When the gas-phase reaction Zr(NEtMe)4 + HF → ZrF(NEtMe)3 + HNEtMe is calculated with ωB97M(2)//PBE0-D3(BJ) (remark: not checked against measurements; the reactants first form a complex; the barrier from the reactants' complex may be much higher), the ΔH‡ (298 K), one step, relative to separated reactants is -46.4 kJ/mol.
We ran harmonic transition-state theory on r2SCAN+rVV10//rev-vdW-DF2 on the reaction NbI5* + H* → NbI4* + HI* on Si-terminated NbSi2(10-12) (remark: the same calculation in rev-vdW-DF2 missed its lab check on barriers; the surface itself rearranges; further bonds break past the saddle) and found that its log10 of the reverse rate constant in s⁻¹ at 300 °C, per site at unit coverages is 0.5.